wurtzite indium mononitride
functional: DFT-HSE06
calculated band gap: 0.71 eV
experiment: band gap 0.7 eV (approximate)